First-principles data

the gas-phase reaction InH2I → InH2 + I was studied in a collision-limit estimate on CCSD(T)//PBE0-D3(BJ) (remark: not checked against measurements), where its upper-limit estimate of log10(k∞ / s⁻¹) at T = 200 °C equals -17.0, its upper-limit estimate of log10(k∞ / s⁻¹) at T = 300 °C equals -11.3 and its upper-limit estimate of log10(k∞ / s⁻¹) at T = 400 °C equals -7.3. Within a collision-limit estimate on PBE0-D3(BJ), the gas-phase reaction GaMe3 → GaMe2 + Me (remark: not checked against measurements) is found to have an upper-limit estimate of log10(k∞ / s⁻¹) at T = 200 °C of -15.7, an upper-limit estimate of log10(k∞ / s⁻¹) at T = 300 °C of -9.8 and an upper-limit estimate of log10(k∞ / s⁻¹) at T = 400 °C of -5.6. Within a collision-limit estimate on r2SCAN-D4//PBE0-D3(BJ), the gas-phase reaction Hf(nBu)(NMe2)3 → Hf(NMe2)3 + nBu (remark: not checked against measurements) is found to have an upper-limit estimate of log10(k∞ / s⁻¹) at T = 200 °C of -11.4, an upper-limit estimate of log10(k∞ / s⁻¹) at T = 300 °C of -5.8 and an upper-limit estimate of log10(k∞ / s⁻¹) at T = 400 °C of -1.9. Within a collision-limit estimate on PBE0-D3(BJ), the gas-phase reaction CrO2(OiPr)2 → CrO2(OiPr) + OiPr (remark: not checked against measurements) is found to have an upper-limit estimate of log10(k∞ / s⁻¹) at T = 200 °C of -10.7, an upper-limit estimate of log10(k∞ / s⁻¹) at T = 300 °C of -5.2 and an upper-limit estimate of log10(k∞ / s⁻¹) at T = 400 °C of -1.3. the gas-phase reaction GaH2(CF3) → GaH(CF3) + H was studied in a collision-limit estimate on r2SCAN-D4//PBE0-D3(BJ) (remark: not checked against measurements), where its upper-limit estimate of log10(k∞ / s⁻¹) at T = 200 °C equals -19.3, its upper-limit estimate of log10(k∞ / s⁻¹) at T = 300 °C equals -13.0 and its upper-limit estimate of log10(k∞ / s⁻¹) at T = 400 °C equals -8.6. Within a collision-limit estimate on r2SCAN-D4//PBE0-D3(BJ), the gas-phase reaction Ti(OH)3 → Ti(OH)2 + OH (remark: not checked against measurements) is found to have an upper-limit estimate of log10(k∞ / s⁻¹) at T = 200 °C of -37.8, an upper-limit estimate of log10(k∞ / s⁻¹) at T = 300 °C of -28.4 and an upper-limit estimate of log10(k∞ / s⁻¹) at T = 400 °C of -21.7. Within a collision-limit estimate on ωB97M(2)//PBE0-D3(BJ), the gas-phase reaction RhCp(CO)(PH3) → RhCp(PH3) + CO (remark: not checked against measurements; a species has a lower, rearranged form) is found to have an upper-limit estimate of log10(k∞ / s⁻¹) at T = 200 °C of -9.5, an upper-limit estimate of log10(k∞ / s⁻¹) at T = 300 °C of -4.6 and an upper-limit estimate of log10(k∞ / s⁻¹) at T = 400 °C of -1.2. Within a collision-limit estimate on ωB97M(2)//PBE0-D3(BJ), the gas-phase reaction GaCl2(OSiMe3) → GaCl2 + OSiMe3 (remark: not checked against measurements) is found to have an upper-limit estimate of log10(k∞ / s⁻¹) at T = 200 °C of -29.0, an upper-limit estimate of log10(k∞ / s⁻¹) at T = 300 °C of -20.5 and an upper-limit estimate of log10(k∞ / s⁻¹) at T = 400 °C of -14.5.